At the r2SCAN+rVV10 level, a-SiC:H (13 at.% Si, 76 at.% C and 11 at.% H, 2.265 g/cc) (remark: a learned potential made the glass) shows a pressure of -1.0 GPa.
According to r2SCAN+rVV10, amorphous germanium-tellurium (14 at.% Ge and 86 at.% Te) (remark: a learned potential made the glass) has a mean Born charge (Ge) of 2.05 e and a mean Born charge (Te) of -0.33 e.
According to r2SCAN+rVV10, a-Ti$_{19}$Ta$_{7.7}$Pb$_4$Si$_{2.7}$O$_{66.6}$ (remark: a learned potential made the glass) has an electronic dielectric constant of 4.89 and a static dielectric constant of 25.7.
At the DFT-r2SCAN level, C at an interstitial site in a-InGaZnO$_4$ (mean value for the sites sampled) (remark: the same calculation in HSE06 failed its lab check; a learned potential made the glass; only 2 of 6 sites gave a value) shows a transition level above valence band (+3/+2) of 0.86 eV, a transition level above valence band (+2/+1) of 2.18 eV, a transition level above valence band (+1/0) of 1.22 eV and a transition level above valence band (0/-1) of 2.68 eV.